Computed values

[GGA-PBEsol] Zr5SiN8 in R-3m, no. 166 (remark: doubtful: the cell and its end members may not have kept one structure): enthalpy of mixing ΔH_mix from the Fd-3m end members Si3N4 and Zr3N4 = 166.6 meV atom⁻¹